Simulation summary

DFT (r2SCAN) gives the Co3Ta (0001) surface [R-3m, rhombohedral] a workfunction of 4.97 eV. r2SCAN+rVV10 gives the ThNdSb2 (001) surface [I41/amd, tetragonal] a specific surface energy of 0.78 J m-2. DFT (r2SCAN) gives NiLaSb [P63/mmc, hexagonal] a mean screening shift of the Ni 2p3/2 core level of 0.00 eV. r2SCAN, from the Fermi surface predicts that Nb3In [Pm-3n] has a ⟨ω_p⟩ of 4.13 eV. DFT (r2SCAN) gives the Fe4NbHf (211) surface [F-43m, cubic] a specific surface energy of 2.70 J m-2. DFT (r2SCAN) gives the NbHfAs (112) surface [Pnma, orthorhombic] a workfunction of 3.89 eV. DFT (r2SCAN) predicts that the CuNb3 (001) surface [P4/nmm, tetragonal] has a specific surface energy of 2.11 J m-2. at 1064 nm, r2SCAN carried to HSE06's gap by Miller's rule predicts that α-P4S5 (wavelength: 1064) has a maximum phase-matched d_eff at 1064 nm of 8.58 pm/V, a d_eff²/n³ for phase-matched SHG at 1064 nm of 6.85 pm²/V², a powder SHG coefficient at 1064 nm of 10.39 pm/V and a max. d_SHG (all polarizations parallel, λ = 1064 nm) of 16.39 pm/V. Meep, on r2SCAN gives GaPt4Fe3 [P4/mmm, tetragonal] a wire grid polarizer contrast ratio at 365 nm of 30.4 dB and a wire-grid polarizer transmittance at 365 nm of 66 %. r2SCAN+rVV10 predicts that the AgSe2 (511) surface [Pa-3, cubic] (remark: perhaps lowered by a distortion) has a specific surface energy of 0.55 J m-2. r2SCAN+U gives the (011) surface of Ca2NiTeO6 [P21/c] a specific surface energy of 1.27 J m-2. Boltzmann equation in the hybrid HSE06 predicts that Y2SnSe [R-3m] (temperature: 300) (remark: without scattering by electrons; metallic, and in good metals electrons carry most of the heat; the lattice part leaves out scattering by electrons, so may be too high) has a directionally averaged HSE06 κ_L at 300 K of 6.1 W/m·K, a lattice thermal conductivity along the least conductive direction at 300 K (BTE, HSE06) of 5.78 W/m·K and a lattice thermal conductivity anisotropy ratio κ_max/κ_min at 300 K (BTE, HSE06) of 1.16.